Simulation summary

Ag3Fr3As2 [R-3m]; r2SCAN+rVV10 shifted to the HSE06 gap; computed offset of the absorption onset above the band gap: 0.07 eV; photon energy at which the direct absorption coefficient reaches 10 μm⁻¹: 2.47 eV; direct absorption coefficient at 589 nm: 1.7 per μm; limiting efficiency of a 0.5-micrometre-thick solar cell based on the direct absorption spectrum: 20.6 %
NpMgTl2Se4 [P2/m]; r2SCAN+rVV10 shifted to the HSE06 gap; computed offset of the absorption onset above the band gap: 0.53 eV; photon energy at which the direct absorption coefficient reaches 10 μm⁻¹: 2.30 eV; direct absorption coefficient at 589 nm: 4.2 per μm; limiting efficiency of a 0.5-micrometre-thick solar cell based on the direct absorption spectrum: 18.8 %
PtHI [Ama2]; r2SCAN shifted to the HSE06 gap + SOC; computed offset of the absorption onset above the band gap: 0.31 eV; photon energy at which the direct absorption coefficient reaches 10 μm⁻¹: 2.33 eV; direct absorption coefficient at 589 nm: 1.5 per μm; limiting efficiency of a 0.5-micrometre-thick solar cell based on the direct absorption spectrum: 16.8 %
RbBi [P21/c]; r2SCAN shifted to the HSE06 gap + SOC; computed offset of the absorption onset above the band gap: 0.04 eV; photon energy at which the direct absorption coefficient reaches 10 μm⁻¹: 0.87 eV; direct absorption coefficient at 589 nm: 37 per μm; limiting efficiency of a 0.5-micrometre-thick solar cell based on the direct absorption spectrum: 20.9 %
UIn2NaCl6 [R3]; r2SCAN+U shifted to the HSE06 gap; computed offset of the absorption onset above the band gap: 0.14 eV; photon energy at which the direct absorption coefficient reaches 10 μm⁻¹: 3.60 eV; direct absorption coefficient at 589 nm: 0.00 per μm; limiting efficiency of a 0.5-micrometre-thick solar cell based on the direct absorption spectrum: 6.6 %
U2PaK3As6 [C2/m]; r2SCAN+rVV10 shifted to the HSE06 gap; computed offset of the absorption onset above the band gap: 0.37 eV; photon energy at which the direct absorption coefficient reaches 10 μm⁻¹: 1.62 eV; direct absorption coefficient at 589 nm: 37 per μm; limiting efficiency of a 0.5-micrometre-thick solar cell based on the direct absorption spectrum: 22.7 %
YSb3Se6 [P2_1/m]; r2SCAN+rVV10 shifted to the HSE06 gap; computed offset of the absorption onset above the band gap: 0.45 eV; photon energy at which the direct absorption coefficient reaches 10 μm⁻¹: 1.97 eV; direct absorption coefficient at 589 nm: 13 per μm; limiting efficiency of a 0.5-micrometre-thick solar cell based on the direct absorption spectrum: 22.7 %
WAg2Se4 [I-42m]; r2SCAN+rVV10 shifted to the HSE06 gap; computed offset of the absorption onset above the band gap: 0.43 eV; photon energy at which the direct absorption coefficient reaches 10 μm⁻¹: 2.19 eV; direct absorption coefficient at 589 nm: 0.39 per μm; limiting efficiency of a 0.5-micrometre-thick solar cell based on the direct absorption spectrum: 15.6 %